First-principles data

L21 AlMnAu2, (211) face by r²SCAN => surface energy σ 1.11 J m⁻²
tarapacaite (potassium chromate) by r²SCAN => heat of formation -2.15 eV/atom [measured: formation enthalpy -1403.7 kJ/mol (298 K)]
TlSeS (C2), (42-3) face by r2SCAN+rVV10 => surface energy σ 0.35 J m⁻²
BeHg3Se4 (I-42m) by r2SCAN+rVV10 => volumetric mass density 7.58 g/cc, formation energy ΔEcp relative to the most competing phases 38 meV/atom, cohesion energy 2.49 eV/atom
Nb2CoMg2O8 (C2/c) by r2SCAN+U => incompressibility 153 GPa
Li2Cs2As (I4/mmm) by r²SCAN => smallest eigenvalue of the plasma frequency tensor 0.50 eV, ratio of the two largest principal plasma energies (smaller/larger) 1, flat-surface solar absorptance 79 %, visible light transmittance of a film 10 nm thick 81 %, Q_LSP (−ε′/ε″) at 633 nm 0.00, reflectance at 633 nm 17 %
Mg3MoO6 (R-3), temperature: 600 by Boltzmann equation in PET-MAD, on a structure that the potential relaxed and DFT didn't => MLIP-predicted mean relative line width of the phonon modes at 600 K from the Peierls-Boltzmann equation 10.85 %
CeSiBO5 (P31) by r2SCAN+rVV10 => volumetric mass density 4.78 g/cc, formation energy ΔEcp relative to the most competing phases -25 meV/atom, cohesion energy 6.97 eV/atom [measured: density 4.61 g/cm³ (stillwellite)]
InZn2AgTe4 (I-42m) by a thermal average over PBEsol's bands (fitted to HSE06's, with spin-orbit coupling) => hole conductivity effective mass (HSE06 bands) 0.497 m0
BiBaSe3 (P212121) by r²SCAN => max. principal κL (300 K, BTE, r2SCAN) 0.52 W/(m·K)
Zr4SiC2 (P63/mmc), (10-10) face by r²SCAN => surface energy σ 1.95 J m⁻²
V2Nb4Si5 (Ibam), (130) face by r²SCAN => surface energy σ 2.40 J m⁻²